DFT results

With r²SCAN+rVV10, we obtain for GeTeSe₄ (space group Cmcm) a ΔE_f of 0.01 eV per atom. With r2SCAN, we obtain for FeN (space group P6₃/mmc) a ΔE_f of -0.03 eV per atom. Calculations on BaTa₃Zn₅ (space group P6̄m2) with r2SCAN yield a ΔE_f of -0.13 eV per atom. Calculations on W₆Ge (space group C2/m) with r2SCAN yield a ΔE_f of 0.14 eV per atom. Calculations on CoIr2Te4 (space group Fd-3m) with r2SCAN yield a ΔE_f of -0.23 eV per atom. With HSE06, we obtain for Co₂TaO₅ (space group P1̄) a ΔE_f of -2.04 eV per atom. Measurements on Al2Si2O5(OH)4 (Cc) find a formation enthalpy of -984.1 kcal/mol, or -2.51 eV/atom (dickite). Calculations on Al₂Si₂O₅(OH)₄ (space group Cc) with r²SCAN+rVV10 yield a ΔE_f of -2.46 eV per atom. With r²SCAN+rVV10, we obtain for GaCl2F (space group P-1) a ΔE_f of -1.87 eV per atom. Calculations on Ti₄Si (space group R3̄m) (spin-paired calculation) with r2SCAN yield a ΔE_f of -0.19 eV per atom. With r²SCAN+rVV10, we obtain for BiTeS₄ (space group C2/m) a ΔE_f of -0.11 eV per atom. With r²SCAN+rVV10, we obtain for TeS2 (space group P2) a ΔE_f of 0.07 eV per atom. Calculations on Ru₂O₂(SO₄) (space group P2/c) with r²SCAN+rVV10 yield a ΔE_f of -0.98 eV per atom. With r²SCAN+U, we obtain for MnFe3In3RhO12 (space group P63/mmc) a ΔE_f of -1.73 eV per atom. Calculations on Cd₃Fe₅Ga₄S₁₆ (space group P1) with r2SCAN yield a ΔE_f of -0.69 eV per atom. Calculations on Ba₂ZrPoO₆ (space group Fm3̄m) with r2SCAN yield a ΔE_f of -2.75 eV per atom. With r2SCAN, we obtain for ScGa₂AlO₆ (space group R3) a ΔE_f of -2.79 eV per atom. With r2SCAN, we obtain for Ba₂CuCoN₂ (space group P2₁/c) a ΔE_f of -0.52 eV per atom. With r²SCAN+rVV10, we obtain for Ag₃ZrNbS₅ (space group P3) a ΔE_f of -0.91 eV per atom. Calculations on NbPd₃Te₃ (space group P2₁/m) with r²SCAN+rVV10 yield a ΔE_f of -0.39 eV per atom. With r2SCAN, we obtain for ordered Ba₀.₂₅Sr₁.₇₅TiTcO₆ (space group Pmmm) a ΔE_f of -2.94 eV per atom. With r²SCAN+rVV10, we obtain for Y₂CdS₄ (space group I4̄m2) a ΔE_f of -1.92 eV per atom. With r²SCAN+rVV10, we obtain for InBS3 (space group C2/c) a ΔE_f of -0.59 eV per atom. Calculations on Li₃O (space group Pmmn) with r2SCAN yield a ΔE_f of -1.47 eV per atom. With r2SCAN, we obtain for Mg₃HfO₅ (space group C2/m) (spin-paired calculation) a ΔE_f of -3.12 eV per atom.